We ran harmonic transition-state theory on optB88-vdW//rev-vdW-DF2 on the reaction CH3OH* → CH3* + OH* on Rh(111) precovered with 3.0 PF3 per nm² (1.01 nm² cell) (remark: the same calculation in rev-vdW-DF2 missed its lab check on clean surfaces' barriers) and found that its log10 of the forward rate constant in s⁻¹ (200 °C) is -5.2, its log10 of the forward rate constant in s⁻¹ (300 °C) is -2.0, its log10 of the forward rate constant in s⁻¹ (400 °C) is 0.3, its log10 of the backward rate constant in s⁻¹ (300 °C, per site at unit coverages) is -2.5 and its log10 of the reaction probability per collision from the gas (300 °C, if the layer doesn't block it) is -11.3.

When the reaction O$_2$* → 2 O* on Ir(211) precovered with 1.6 hfac per nm² (1.82 nm² cell, hfac: hexafluoroacetylacetonate) is calculated with harmonic transition-state theory on r²SCAN+rVV10//rev-vdW-DF2 (remark: the same calculation in rev-vdW-DF2 missed its lab check on clean surfaces' barriers), the log10 of the forward rate constant in s⁻¹ (200 °C) is 12.8, the log10 of the forward rate constant in s⁻¹ (300 °C) is 12.8, the log10 of the forward rate constant in s⁻¹ (400 °C) is 12.8 and the log10 of the backward rate constant in s⁻¹ (300 °C, per site at unit coverages) is -5.5.